Simulation summary

Task: estimate the HSE06 hybrid DFT result for In₂Ag₂GeSe₆ [No. 9].
Answer: heat of formation -0.48 eV/atom